Calculated properties

ωB97X-D3(BJ) predicts that the reactant adduct in the vapor-phase protolysis step InF₃ + PH₃ → In(PH₂)F₂ + HF (spin multiplicity 1) has a r(In–F) of the scissile bond of 1.95 angstrom, a Mayer bond index of the In-F bond that the reaction cleaves of 0.82, a r(H–P) of the scissile bond of 1.41 angstrom, a Mayer bond index of the H-P bond that the reaction cleaves of 0.96, a d(In–P) for the bond formed by the reaction of 2.63 angstrom and an In-P Mayer bond order (bond formed by the reaction) of 0.44.
ωB97X-D3(BJ) gives the reaction of InFI₂ with HI to form InI₃ and HF in the gas phase a d(In-F) for the reacting bond of reactant 1 of 1.94 angstrom, a Mayer bond order (MBO) of the reactive In–F bond in the first reactant of 0.86, an In partial charge in the first reactant (Hirshfeld scheme) of 0.58 e, a H–I interatomic distance for the bond undergoing reaction in the second reactant of 1.61 angstrom and a H-I Mayer BO (reacting bond, reactant 2) of 0.99.